DFT results

Al2O3/Ge(001), Al atom (bonded to 4 O at 1.87 to 2.08 Å; 1.7 Å from the defect's centre; 5.1 Å into the amorphous Al2O3 from the interface) at an O vacancy (charge 0; 3.5 Å into the amorphous Al2O3 from the interface) in a stack | PBEsol ΔSCF on HSE06 geometries (remark: atoms' shifts narrowly missed their lab check; one small model of the interface; the frozen core made Al's shifts 12% off in test molecules) | core-level Al 2p binding-energy shift (relative to the mean line inside the amorphous Al2O3 without the defect) -0.20 eV | initial-state part of the Al 2p shift (relative to the mean line inside the amorphous Al2O3 without the defect) 0.62 eV | final-state (screening) part of the Al 2p shift (relative to the mean line inside the amorphous Al2O3 without the defect) -0.82 eV
Al2O3 on In0.5Ga0.5As(001) with cation termination, Al atom (bonded to 4 O at 1.71 to 1.80 Å; 1.8 Å from the defect's centre; 1.8 Å into the amorphous Al2O3 from the interface) at an O vacancy (charge 0; at the interface) in a stack | r2SCAN ΔSCF on HSE06 geometries (remark: atoms' shifts narrowly missed their lab check; one small model of the interface; the alloy is an ordered stand-in; includes a wider rearrangement of the stack; its carriers may lie in a trap of the stack's own; atoms move off their sites; the frozen core made Al's shifts 12% off in test molecules) | core-level Al 2p binding-energy shift (relative to the mean line inside the amorphous Al2O3 without the defect) -0.17 eV